First-principles data

With DFT (PBEsol), we obtain for AgLi3Nd2 [R-3m] (+3% [0001] uniaxial strain, lateral dimensions fixed) (remark: doubtful: the cells may be in different spin or electronic states, so their differences needn't come from the stated change) a D(E) averaged from about 0.2 eV below to about 0.2 eV above E_F of 2.646 states/eV per atom, an electron spin polarization in an energy window around E_F of 73.15 %, a maximum atom-resolved spin moment of 3.413 Bohr magnetons and an elastic strain energy of 0.087 meV per atom.
With revPBE, we obtain for titanium [Fm-3m] a D(E) averaged from about 0.2 eV below to about 0.2 eV above E_F of 1.720 states/eV per atom and a Fermi-surface average of v_F of 3.354 10⁵ m/s.
With LAK, we obtain for AuInN2Sr4 [Amm2] (+3.6% uniaxial deformation along [100]) a D(E) averaged from about 0.2 eV below to about 0.2 eV above E_F of 0.179 states/eV per atom.
With rSCAN, we obtain for AuBiLi2 [F-43m] (under 5 GPa) a D(E) averaged from about 0.2 eV below to about 0.2 eV above E_F of 0.091 states/eV per atom.